Calculated properties

With DFT (r2SCAN), we obtain for hexagonal Sc6CoAl2 (space group P-62m, no. 189) a ρλ along the worst axis of 54.9 ×10⁻¹⁶ Ω m² and a spin polarisation of the current of 17 %. With r2SCAN+rVV10, we obtain for monoclinic Ta2Te3 (space group P21/m, no. 11) a ρλ along the worst axis of 97.0 ×10⁻¹⁶ Ω m².